Computed values

C-for-O substitution with extra H near the interface of a-SiO2 capping a-InGaZnO4 (model 2), 6.6 Å deep in a-InGaZnO4, measured from interface 1
functional: HISS
remark: one site in one model; a metastable level in HSE06; the passivant doesn't stay bonded at the defect; the same calculation in HSE06 missed its lab check
trap energy E_T − E_V for the 0/-1 transition, with respect to the a-InGaZnO4 valence band: 2.22 eV